Computed values

[PET-OMat-S (machine-learned potential)] Pt3Ni5 in I-4m2: lowest zone-centre optic mode frequency (negative when imaginary) = 88.66 cm⁻¹
[DFT-LDA] orthorhombic Sr2Pd3Ag4 in Fmmm (remark: doubtful: it includes the strain energy of another functional's geometry): formation enthalpy = -0.38 eV/atom
[DFT (r2SCAN)] orthorhombic ScGeNO2 in Imma: atomic volume = 10.1 Å³ per atom
[DFT (PBEsol)] WNi in Pmma: DOS within ~0.2 eV of EF = 0.746 states/eV per atom, mean Fermi speed = 3.908 10⁵ m/s